Simulation summary

Crystal & Space group & Case & Functional & q$_{Bader}$(Fe) at the transition state [e] & Fe magnetic moment at the saddle point [μ_B] & V$_{rel}$ (saddle point) [Å³] & Shortest Fe–Os separation in the transition-state geometry [angstrom] \\
\hline
OsAl & Pm-3m & Fe migration by the vacancy mechanism, on Al's site, paired with a vacancy of Al & r2SCAN meta-GGA & 0.71 & 3.27 & 1.2 & 2.37 \\